First-principles data

Formula & Space group & Theory & Result & observed \\
\hline
LiTa2O5 & Pnma & r2SCAN & ρ 7.384 g/cm^3; average nearest-neighbor distance 1.909 Å; a-axis lattice constant 7.634 Å; cell length b 7.516 Å; lattice parameter c 7.037 Å; Ta-site bond distance averaged over the first neighbor shell 1.908 Å & - \\
rhombohedral NaSbSeTe & R3m & PBE & ρ 4.972 g/cm^3; average nearest-neighbor distance 2.996 Å; a-axis lattice constant 4.286 Å; lattice parameter c 22.13 Å; mean distance d_avg of the 6 nearest atoms from the Sb site 3.006 Å & - \\
fcc Cu & - & PBE & ρ 8.784 g/cm^3; average nearest-neighbor distance 2.571 Å; a-axis lattice constant 3.636 Å; mean distance d_avg of the 12 nearest atoms from the Cu site 2.571 Å & density 8.93 g/cm³ (fcc), a = 3.61 Å (cubic) \\
monoclinic GaLuO3 & C2/m & PBE & ρ 7.387 g/cm^3; average nearest-neighbor distance 1.927 Å; a-axis lattice constant 13.23 Å; cell length b 3.313 Å; lattice parameter c 6.120 Å; angle β between the conventional lattice vectors a and c 101.2 deg & GaLuO3 (phase not stated): density 8.8 g/cm³ \\